Calculated properties

Crystal	Symmetry	Case	Method	Remark	Result
gas-phase reaction HfCl3(NEtMe) → HfCl3 + NEtMe	-	-	ωB97M(2)//PBE0-D3(BJ)	not checked against measurements	bond dissociation enthalpy at 298 K 411.4 kJ/mol
SiH3I* → SiH3* + I* on Mo(111)	-	-	optB88-vdW//rev-vdW-DF2	the same calculation in rev-vdW-DF2 missed its lab check; it probably has a faster way to split; no saddle, as the path falls straight to the products; a reactant or product has no intact minimum	energy of the proposed path's top relative to the gas-phase reactant -2.23 eV
bare, distorted (100) surface of cubic TaN	-	Si atom (in H4NSi2; bonded to 3 H and N) of reacted trisilylamine (split into SiH2 (on N and Ta), 3 × H (on Ta) and H4NSi2 (on N and Ta)), surface coverage 0.65 nm⁻²	r2SCAN ΔSCF on r2SCAN+rVV10 geometries	not checked against measurements; the thin slab distorts; the surface is metastable, as it has a lower form; the slab is probably too thin, so it may be 0.4 eV off; other products may be lower	core-level Si 2p3/2 binding-energy shift (relative to Si bonded to 3 H and N in gaseous SiH3(NSi2H6), after adding the adsorbate-free surface's work function) -2.43 eV; initial-state part of the Si 2p3/2 shift (relative to Si bonded to 3 H and N in gaseous SiH3(NSi2H6), after adding the adsorbate-free surface's work function) -0.06 eV; final-state (screening) part of the Si 2p3/2 shift (relative to Si bonded to 3 H and N in gaseous SiH3(NSi2H6), after adding the adsorbate-free surface's work function) -2.37 eV
β-Ga2O3 twin boundary with twin plane (-111)	-	-	HSE06	from thin grains and few k-points, so it can be tenths of an eV off	calculated band gap 3.78 eV; highest occupied level relative to the bulk valence band maximum 0.17 eV; lowest empty level relative to the bulk conduction band minimum -0.21 eV
polar orthorhombic (Pca21) Hf0.5Zr0.5O2 with Sc on 6.25% of the cation sites and compensating vacancies on 1.56% of the O sites	-	(001) film at +3% biaxial strain, one quasi-random Hf15Zr15Sc2O63 cell, single domain, axis 1 the long one and 3 along the polarization as counted from fluorite	r2SCAN+rVV10	not checked against measurements	piezoelectric constant e33 -2.29 C/m²; piezoelectric constant e31 -3.56 C/m²; piezoelectric constant e32 -2.12 C/m²; piezoelectric constant e15 -0.69 C/m²; piezoelectric constant e24 0.34 C/m²
ScGe2	Cmcm, orthorhombic	-	r2SCAN + SOC	not checked against measurements	product ρλ of resistivity and mean free path (constant mean free path, along a) 13.0 ×10⁻¹⁶ Ω m²; product ρλ of resistivity and mean free path (constant mean free path, along b) 19.4 ×10⁻¹⁶ Ω m²; product ρλ of resistivity and mean free path (constant mean free path, along c) 9.61 ×10⁻¹⁶ Ω m²; product ρλ of resistivity and mean free path (constant mean free path, averaged over directions) 12.9 ×10⁻¹⁶ Ω m²
ferroelectric LiTaO3	R3c	interstitial Al	DD-RSH-CAM	a lower state may be missing; the guest may have taken a host atom's site; this method missed its lab check	transition level above valence band (+3/+2) 5.82 eV; transition level below conduction band (+3/+2) 0.80 eV
CuAl2	I4/mcm, tetragonal	P at a vacancy trap on the Al sublattice, P coordinated by 2 Cu and 4 Al, vacancy formation energy included, P from PH3 releasing H2, removed Al referenced to elemental Al	r2SCAN+rVV10 on rescaled r2SCAN geometries	not checked against measurements	solution energy (without zero-point energy) 0.41 eV; solution energy (with zero-point energy from r2SCAN) 0.22 eV